First-principles data

Ti2ZrO6 [Cm, #8], CB electrons by HSE06 + spin-orbit coupling => maximum S²σ/τ at 300 K 9.5 ×10¹⁰ W/(m K² s), maximum S²σ/τ at 600 K 20 ×10¹⁰ W/(m K² s), maximum S²σ/τ at 900 K 24 ×10¹⁰ W/(m K² s)
Ni4Ti2ZrSb4 [I-42m, #121], CB electrons by HSE06 + spin-orbit coupling => maximum S²σ/τ at 300 K 11 ×10¹⁰ W/(m K² s), maximum S²σ/τ at 600 K 31 ×10¹⁰ W/(m K² s), maximum S²σ/τ at 900 K 56 ×10¹⁰ W/(m K² s)
Sr3Te4O11 [P-1, #2], hole transport by r²SCAN + spin-orbit coupling (remark: The holes are so heavy that they may hop rather than move in bands, which the calculation assumes) => maximum S²σ/τ at 300 K 7.4 ×10¹⁰ W/(m K² s), maximum S²σ/τ at 600 K 7.3 ×10¹⁰ W/(m K² s), maximum S²σ/τ at 900 K 6.0 ×10¹⁰ W/(m K² s)
hexagonal BN, CB electrons by r²SCAN + spin-orbit coupling => maximum S²σ/τ at 300 K 24 ×10¹⁰ W/(m K² s), maximum S²σ/τ at 600 K 66 ×10¹⁰ W/(m K² s), maximum S²σ/τ at 900 K 120 ×10¹⁰ W/(m K² s)
ReTe2 [P-1, #2], CB electrons by HSE06 + spin-orbit coupling => maximum S²σ/τ at 300 K 10 ×10¹⁰ W/(m K² s), maximum S²σ/τ at 600 K 20 ×10¹⁰ W/(m K² s), maximum S²σ/τ at 900 K 25 ×10¹⁰ W/(m K² s)
trirutile Ta2ZnO6, hole transport by r²SCAN + spin-orbit coupling => maximum S²σ/τ at 300 K 6.6 ×10¹⁰ W/(m K² s), maximum S²σ/τ at 600 K 21 ×10¹⁰ W/(m K² s), maximum S²σ/τ at 900 K 32 ×10¹⁰ W/(m K² s)
ScNb3P6O24 [R3, #146], hole transport by r²SCAN + spin-orbit coupling (remark: The holes are so heavy that they may hop rather than move in bands, which the calculation assumes) => maximum S²σ/τ at 300 K 7.7 ×10¹⁰ W/(m K² s), maximum S²σ/τ at 600 K 7.3 ×10¹⁰ W/(m K² s), maximum S²σ/τ at 900 K 6.8 ×10¹⁰ W/(m K² s)
Ge3Se2S [C2/m], holes by r²SCAN + spin-orbit coupling (remark: The undoped crystal's own electrons and holes change the coefficient by 10 μV/K or more up to 10¹⁸ per cm³ at 300 K, up to 10¹⁹ at 600 K and up to 10¹⁹ at 900 K, and the second set's often at heavier doping and lower temperature too. Those values hang on the gap, and on giving electrons and holes the same relaxation time. r2SCAN can close a real gap. HSE06 gives these bands a gap of 0.15 eV) => maximum S²σ/τ at 300 K 6.0 ×10¹⁰ W/(m K² s), maximum S²σ/τ at 600 K 30 ×10¹⁰ W/(m K² s), maximum S²σ/τ at 900 K 71 ×10¹⁰ W/(m K² s)
NaGe2N3 [Cmc21, #36], hole transport by r²SCAN + spin-orbit coupling => maximum S²σ/τ at 300 K 29 ×10¹⁰ W/(m K² s), maximum S²σ/τ at 600 K 44 ×10¹⁰ W/(m K² s), maximum S²σ/τ at 900 K 46 ×10¹⁰ W/(m K² s)
tetragonal AuCsCl3 perovskite [I4/mmm, #139], CB electrons by HSE06 + spin-orbit coupling => maximum S²σ/τ at 300 K 21 ×10¹⁰ W/(m K² s), maximum S²σ/τ at 600 K 37 ×10¹⁰ W/(m K² s), maximum S²σ/τ at 900 K 50 ×10¹⁰ W/(m K² s)
BaB2Se6 [Cmce], electrons by r²SCAN + spin-orbit coupling => maximum S²σ/τ at 300 K 12 ×10¹⁰ W/(m K² s), maximum S²σ/τ at 600 K 25 ×10¹⁰ W/(m K² s), maximum S²σ/τ at 900 K 34 ×10¹⁰ W/(m K² s)
La4N2Se2S [C2/m], holes by r²SCAN + spin-orbit coupling (remark: The undoped crystal's own electrons and holes change the coefficient by 10 μV/K or more up to 10¹⁸ per cm³ at 900 K, and the second set's often at heavier doping and lower temperature too. Those values hang on the gap, and on giving electrons and holes the same relaxation time. r2SCAN usually makes a gap too narrow. HSE06 gives these bands a gap of 1.62 eV) => maximum S²σ/τ at 300 K 4.5 ×10¹⁰ W/(m K² s), maximum S²σ/τ at 600 K 12 ×10¹⁰ W/(m K² s), maximum S²σ/τ at 900 K 18 ×10¹⁰ W/(m K² s)